In$_5$AlAs$_3$PSb$_2$ in Pm / HSE06 (remark: doubtful: it includes the strain energy of another functional's geometry) / mixing enthalpy with respect to Pm In$_5$AlP$_4$Sb$_2$ and Pm In$_5$AlAs$_4$Sb$_2$ 1.012 meV atom⁻¹